Simulation summary

Task: estimate the r²SCAN result for Mg on Si's site at the Si core of the basal 30° Shockley partial in hexagonal silicon carbide (P63mc) (4H polytype, Burgers vector 1/3⟨1-100⟩, line along ⟨11-20⟩, glide plane (0001), core structure: glide set, with its core atoms paired along the line, one defect per 12.3 Å of line) (remark: this method missed its lab check in Si).
Answer: binding energy to the dislocation (positive = attractive) at a Fermi level 0.44 eV above the VBM 2.58 eV and binding energy to the dislocation (positive = attractive) at a Fermi level 2.44 eV above the VBM 0.76 eV

Q: What does dielectric-dependent r2SCAN hybrid on r2SCAN geometries give for interstitial Cu at the Se core of the 30° Shockley partial in cubic zinc selenide (F-43m) (Burgers vector 1/6⟨112⟩, line direction ⟨110⟩, glide plane (111), lowest-energy core found, one defect per 16.0 Å of line) (remark: the same calculation in r2SCAN missed its lab check in Si; includes the potential of a charged line, which depends on the cell)?
A: The segregation energy to the dislocation for charge state +1, sign chosen so that positive means attraction is 1.59 eV.

Task: estimate the dielectric-dependent r2SCAN hybrid on r2SCAN geometries result for Se on Si's site at the perfect screw dislocation in Si (Fd-3m) (Burgers vector 1/2⟨110⟩, line along ⟨110⟩, core structure: glide set, reconstructed with a double period, one defect per 15.4 Å of line) (remark: the same calculation in r2SCAN missed its lab check; the clean core has a lower form, which was corrected for).
Answer: segregation energy to the dislocation for charge state +1, sign chosen so that positive means attraction 1.08 eV

Task: estimate the r²SCAN result for interstitial Co at the 30° Shockley partial in cubic germanium (Fd-3m) (Burgers vector 1/6⟨112⟩, line along ⟨110⟩, glide plane (111), core structure: glide set, with its core atoms paired along the line, one defect per 16.1 Å of line) (remark: this method missed its lab check in Si).
Answer: binding energy to the dislocation (positive = attractive) at a Fermi level 0.09 eV above the VBM 0.45 eV and binding energy to the dislocation (positive = attractive) at a Fermi level 0.23 eV above the VBM 0.55 eV

Task: estimate the r2SCAN on PBEsol geometries result for Al on Ag's site at the 1/2⟨110⟩ edge dislocation in Ag (Fm-3m) (Burgers vector 1/2⟨110⟩, line along ⟨112⟩, glide plane (111), one defect per 9.9 Å of line) (remark: this method missed its lab check).
Answer: binding energy to the dislocation (positive = attractive) 0.13 eV

Task: estimate the r2SCAN on PBEsol geometries result for Ti on Nb's site at the 1/2⟨111⟩ edge dislocation in cubic niobium (Im-3m) (Burgers vector b = 1/2⟨111⟩, ξ = ⟨112⟩, glide on (110), linear defect density of 1 per 8.0 Å) (remark: this method missed its lab check in other metals).
Answer: binding energy to the dislocation (positive = attractive) 0.27 eV

Task: estimate the r²SCAN result for W on C's site at the 30° Shockley partial in C (Fd-3m) (Burgers vector 1/6⟨112⟩, line along ⟨110⟩, glide plane (111), core structure: glide set, with its core atoms paired along the line, one defect per 10.1 Å of line) (remark: this method missed its lab check in Si).
Answer: Eb to the dislocation (Eb > 0 attractive), EF at midgap, q_core = -2, q_bulk = 0 4.81 eV, segregation energy to the dislocation for charge state +2, sign chosen so that positive means attraction 4.30 eV, segregation energy to the dislocation for charge state +1, sign chosen so that positive means attraction 3.99 eV, segregation energy to the dislocation for charge state 0, sign chosen so that positive means attraction 3.63 eV and segregation energy to the dislocation for charge state -1, sign chosen so that positive means attraction 4.76 eV

Q: What does RPBE on PBEsol geometries give for Ti on Zr's site at the prismatic ⟨a⟩ edge dislocation in hexagonal zirconium (P63/mmc) (Burgers vector b = 1/3⟨11-20⟩, dislocation line ∥ [0001], glide plane (1-100), defect spacing along the line 10.2 Å) (remark: the same calculation in r2SCAN missed its lab check in other metals)?
A: The binding energy to the dislocation (positive = attractive) is 0.21 eV.